Computed values

4H-SiC [P63mc], C on Si's site next to C on Si's site, 4H polytype, charge +1, spin 1/2, on the quasi-cubic site of Si and the quasi-cubic site of Si, about C1 symmetry, nucleus: C with 1 C at 1.66 Å and 3 Si at 1.92 to 1.94 Å, 2.51 Å from the atom with the most spin | r2SCAN on HSE06 geometries (remark: in a test radical the isotropic part was over 25% off the all-electron value) | ¹³C isotropic hyperfine parameter a_iso: 56.0 MHz | ¹³C anisotropic hyperfine parameter b (A∥ = a + 2b): 6.00 MHz